{"formula": "Rh2Pt4In5Sn3", "sg": "Pm", "xc": "r2SCAN+rVV10", "remark": "doubtful: it includes the strain energy of another functional's geometry", "energy of mixing from RhPt2Sn4 and RhPt2In4 in the R-3m structure [meV/atom]": -2.089}